Computed values

O dangling bond (backed by one Al) near the interface of amorphous Al2O3 on monolayer WSe2, 1.1 Å into the amorphous Al2O3 from interface 2, total charge 0, reaction: O-H + H′2 → O-H′ + HH′ by r2SCAN+rVV10 + harmonic transition-state theory (remark: one path at one site in one model; only H's modes are counted; no tunnelling; not checked against measurements) => KIE (k_H/k_D) of the forward reaction at 125 °C 1.0, KIE (k_H/k_D) of the forward reaction at 400 °C 1.3, KIE (k_H/k_D) of the reverse reaction at 125 °C 1.0, KIE (k_H/k_D) of the reverse reaction at 400 °C 1.3
•Si≡Si3 defect near the HfSiO4/Si(001) interface, 0.6 Å into the Si from interface 1, the upper (001) face of Si against HfSiO4, total charge 0, reaction: Si-H + H′2 → Si-H′ + HH′ by r2SCAN + harmonic transition-state theory (remark: one path at one site in one model; only H's modes are counted; no tunnelling; the same calculation in HSE06 missed its lab check) => KIE (k_H/k_D) of the forward reaction at 125 °C 0.7, KIE (k_H/k_D) of the forward reaction at 400 °C 1.0, KIE (k_H/k_D) of the reverse reaction at 125 °C 0.7, KIE (k_H/k_D) of the reverse reaction at 400 °C 1.0